{"formula": "cadmium zinc telluride (CdZnTe2)", "sg": "Cm", "case": "(010) surface, t_film = 11.1 Å", "xc": "r2SCAN", "γ_surf [J m⁻²]": 0.28}
{"formula": "orthorhombic tridymite (silica)", "sg": "C222_1", "case": "(110) surface, t_film = 4.3 Å", "xc": "PBE", "remark": "doubtful: it includes the strain energy of another functional's geometry", "γ_surf [J m⁻²]": 0.55, "observed": "SiO2 (amorphous): mean surface energy = 0.26 J/m² (296 K, total surface energy, anhydrous, heat of solution)"}
{"formula": "RhCo", "sg": "R-3m", "case": "(10-11) surface, 6.7 Å film", "xc": "r2SCAN", "remark": "doubtful: it includes the strain energy of another functional's geometry", "γ_surf [J m⁻²]": 2.26}
{"formula": "Ga4Se3S", "sg": "Cm", "xc": "r²SCAN+D3(BJ)", "hole effective mass mh* harmonically averaged over directions [m_0]": 0.369}
{"formula": "Cu2ZnPbS4", "sg": "I-4", "case": "(100) surface, 5.5 Å film", "xc": "PBE", "avg. NN distance rNN [angstrom]": 2.294, "vertical distance between the film's topmost and bottommost nuclei [angstrom]": 4.987, "closest atom–atom distance [angstrom]": 2.163}
{"formula": "cadmium mercury zinc telluride (CdHgZnTe3)", "sg": "P3m1", "case": "(11-20) surface, t_film = 9.0 Å", "xc": "HSEsol", "calculated Eg [eV]": 1.88}
{"formula": "intermetallic Hf2Au", "sg": "I4/mmm", "case": "Zr_Hf, doped at 1 in 18, biaxially strained by -0.75% in the (001) plane", "xc": "r²SCAN+SOC", "remark": "doubtful: it includes the strain energy of another functional's geometry", "substitution energy E_sub [eV]": 0.03}
{"formula": "TiSi3C4", "sg": "P3m1", "case": "(11-20) surface, 6.3 Å film", "xc": "PBEsol", "avg. NN distance rNN [angstrom]": 1.835, "vertical distance between the film's topmost and bottommost nuclei [angstrom]": 5.059, "closest atom–atom distance [angstrom]": 1.780}
{"formula": "Fe4Co", "sg": "C2/m", "xc": "r2SCAN", "remark": "doubtful", "DOS within ~0.2 eV of EF [states/eV per atom]": 1.553}
{"formula": "zirconium niobium nitride (ZrNb3N4)", "sg": "Pm-3m", "xc": "PBE", "remark": "doubtful: the cell and its end members may not have kept one structure", "formation energy referenced to the Fm-3m phases of ZrN and NbN [meV per atom]": -0.951}
{"formula": "cesium rubidium oxide (CsRbO2)", "sg": "Imm2", "case": "(100) surface, t_film = 10.5 Å", "xc": "HSE06@PBE", "valence band maximum below the vacuum level [eV]": 3.26}
{"formula": "zinc-blende GaSb", "sg": "F-43m", "case": "(110) surface, 17.3 Å film", "xc": "PBEsol+D3", "valence band maximum below the vacuum level [eV]": 4.50, "observed": "ionisation energy = 4.76 eV (single crystal, (110) face, photoelectric threshold)"}
{"formula": "In6Se5S", "sg": "Cm", "case": "sheet, 2 layers", "xc": "PBE+D3(BJ)", "remark": "doubtful", "electron affinity (EA) [eV]": 4.52}
{"formula": "Mg2HgS2Se", "sg": "P3m1", "case": "Sb_Se, on 1 of 4 sublattice sites", "xc": "TPSS", "remark": "doubtful: the moment doesn't fit the electron count, so bands are partly filled on this k-mesh", "total magnetization of the cell [μ_B]": 0.556, "maximum atom-resolved spin moment [μ_B]": 0.106}
{"formula": "scandium copper indium oxide (ScCu2InO4)", "sg": "C2/m", "case": "-0.75% biaxial strain in the (001) plane, indexed on the ordered cell", "xc": "PBEsol", "unit-cell parameter a [angstrom]": 11.47, "unit-cell parameter b [angstrom]": 3.229, "unit cell dimension c [angstrom]": 5.698}
{"formula": "WMoSe3S", "sg": "P3m1", "xc": "PBE+D3(BJ)", "bulk modulus [GPa]": 59}
{"formula": "Ga6AlAs6Sb", "sg": "P1", "case": "Sb_Ga^{×} (site 3 of 6), 28-atom supercell, referenced to the pure elements", "xc": "PBE", "remark": "doubtful: it includes the strain energy of another functional's geometry", "E_f [eV]": 2.41}
{"formula": "intermetallic TaNbCo6", "sg": "P4/mmm", "case": "Mo_Ta, on 1 of 4 sublattice sites", "xc": "PBEsol", "DOS within ~0.4 eV of EF [states/eV per atom]": 1.021}
{"formula": "Mg2SnZn3S3Se3(10-10)", "sg": "P31m", "case": "t_film = 12.1 Å", "xc": "r2SCAN", "electron affinity (EA) [eV]": 3.32}
{"formula": "molybdenum disilicide", "case": "(001)-oriented film, thickness ≈ 8 Å, As substituted for the outermost Si", "xc": "optB86b-vdW", "vacuum work function [eV]": 4.83}
{"formula": "LiErO2", "sg": "I41/amd", "case": "(001) surface, 5.2 Å film", "xc": "HSE06", "maximum atom-resolved spin moment [μ_B]": 2.958}
{"formula": "Sc4O3Se2S(100)", "sg": "C2", "case": "t_film = 4.4 Å", "xc": "LDA", "remark": "doubtful: it includes the strain energy of another functional's geometry", "γ_surf [J m⁻²]": 0.51}
{"formula": "Mg4AsBr3Cl2", "sg": "P31m", "case": "neutral Cl-on-Br antisite, 30-atom cell", "xc": "HSE06@PBE", "calculated widest DOS gap near the Fermi level EF [eV]": 3.015, "calculated HOMO-LUMO energy gap ΔEHL [eV]": 3.015}
{"formula": "GeSiO4(100)", "sg": "Cmmm", "case": "t_film = 12.1 Å", "xc": "PBE+D3(BJ)", "valence band maximum below the vacuum level [eV]": 7.93}
{"formula": "TaW2SnSe3S5", "sg": "P3m1", "case": "V_Se^{×} (next to 3 Ta), 48-atom supercell", "xc": "r2SCAN", "DOS within ~0.4 eV of EF [states/eV per atom]": 0.234}
{"formula": "RuIr", "sg": "R-3m", "case": "(11-20) surface, 6.8 Å film", "xc": "PBE", "vacuum work function [eV]": 4.47}
{"formula": "PdPtGeSi", "sg": "Pmn2_1", "xc": "LAK", "remark": "doubtful: it includes the strain energy of another functional's geometry", "formation energy referenced to the Pmn21 phases of Pd2GeSi and Pt2GeSi [meV per atom]": -24.96}
{"formula": "ScGaBiAlO6", "sg": "R3", "xc": "PBEsol", "E_form [eV/atom]": -2.39}
{"formula": "palladium platinum germanide (Pd3PtGe4)", "sg": "Pm", "xc": "SevenNet-0 (machine-learned potential)", "Hill-averaged shear modulus GH [GPa]": 18.10, "Hill-averaged Young's modulus [GPa]": 51.46, "Γ-point frequency of the computational cell's topmost phonon branch [1/cm]": 192.1, "formation energy referenced to the Pnma phases of PtGe and PdGe [meV per atom]": -2.357}
{"formula": "3R-molybdenum disulfide", "case": "freestanding sheet, 3 layers thick", "xc": "LDA", "cleaving energy [J m⁻²]": 0.21}
{"formula": "MgPb3Se4", "sg": "R-3m", "case": "neutral Pb interstitial, 32-atom cell, from the pure elements", "xc": "PBEsol", "remark": "doubtful: it includes the strain energy of another functional's geometry", "E_f [eV]": 2.48}
{"formula": "aluminum", "case": "(111)-oriented film, thickness ≈ 12 Å, Sn substituted for the outermost Al", "xc": "revPBE", "calculated Eg [eV]": 0.00}